wolframite InTaO₄, biaxial ε∥ = -2%, (010) plane
functional: DD-RSH-CAM
theoretical band-gap energy: 6.4 eV

triclinic C₁₀H₁₀F₂CdN₆O₂ [P1̄, No. 2]
functional: rVV10
V/N: 10 A^3/atom

monoclinic As2 Cs1 S7 V1 [C2, No. 5]
functional: PBEsol+DMFT
theoretical band-gap energy: 0.0 eV

rhombohedral As2 Sr3 [R3̄c, No. 167]
functional: r2SCAN
incompressibility: 34 GPa

Gd3Ag3Si2Ge [P-62m]
functional: r2SCAN
polycrystalline transverse sound velocity: 2.541 km s⁻¹
Debye characteristic temperature from elastic data: 305.9 K

Pd4SiGe3 [Pmm2]
functional: SevenNet-l3i5 (machine-learned potential)
remark: without LO-TO splitting
highest-frequency Γ mode without LO–TO splitting: 314 cm^-1

H2AlCl5 [P1]
functional: HSE06+D3
theoretical band-gap energy: 6.9 eV

trigonal S2 Se2 Ti1 W1 [P3m1, No. 156], at the lattice parameters of WZrS₂Se₂
functional: r2SCAN+rVV10
mean nearest-neighbour (NN) spacing: 2.514 angstrom
mean distance between the titanium site and the 6 closest atoms: 2.454 angstrom

orthorhombic K2 Mn1 Se2 [Ibam, No. 72]
functional: r2SCAN
remark: not the ground state
VRH shear modulus G: 10.07 GPa
Young's modulus E in the Hill approximation: 26.46 GPa
highest spin moment of any atom: 4.428 μB
Poisson's ratio from the Hill-averaged bulk and shear moduli: 0.314
polycrystalline longitudinal elastic wave velocity vl: 3.430 km s⁻¹
polycrystalline transverse sound velocity: 1.785 km s⁻¹

triclinic Ag3 Au1 Zn1 [P1, No. 1]
functional: PET-MAD-S 1.6 (machine-learned potential)
V/N: 17 A^3/atom

Zn2SiO4 [I-42d], -1% uniaxial strain along [001]
functional: PBEsol
static εr: 9
observed: unstrained Zn2SiO4 (willemite, R-3): static permittivity 6.6 (ceramic, at microwave frequency)

rhombohedral Cl1 H4 K5 [R3̄m, No. 166]
functional: r2SCAN
E_form: -0.7 eV per atom